| formula | space group | system | theory | result |
|---|---|---|---|---|
| Ru$_{2}$Si | Pnma | - | DFT (r2SCAN) | vibrational free energy (50 K) 42 meV/atom; vibrational free energy (100 K) 40 meV/atom; vibrational free energy (200 K) 27 meV/atom; vibrational free energy (298 K) 4 meV/atom; vibrational free energy (600 K) -107 meV/atom; vibrational free energy (1000 K) -312 meV/atom |
| YInP$_{2}$O$_{8}$ | I$\bar{4}$m2 | negative charge carriers (e⁻) | HSE06+SOC | highest power factor over relaxation time (300 K) 3.0 ×10¹⁰ W/(m K² s); highest power factor over relaxation time (600 K) 8.3 ×10¹⁰ W/(m K² s); highest power factor over relaxation time (900 K) 15 ×10¹⁰ W/(m K² s) |
| AuPtF$_{6}$ | P$\bar{1}$ | - | hybrid DFT (HSE06) | electronic permittivity 3.29; refractive index 1.81; birefringence 0.189; reflectance below the gap 0.084; electronic polarisability 11.6 Å³ per formula unit |
| V$_{9}$S$_{8}$ | P1 | evaluated at temperature T = 300 K | DFT (r2SCAN) | lattice thermal conductivity (a) 9.2 W/(m K); lattice thermal conductivity (b) 6.6 W/(m K); lattice thermal conductivity (c) 9.2 W/(m K) |